Calculated properties

1. barium pentatitanate (space group #14): DFT (PBEsol) a-axis lattice constant 7.513 Å, unit-cell parameter b 14.024 Å, lattice parameter c 9.895 Å, angle between the a and c axes 130.30 °
2. inverse spinel magnesium thioindate (space group #74), with r2SCAN cell and atomic positions: LC-ωPBE calculated band-gap energy 6.81 eV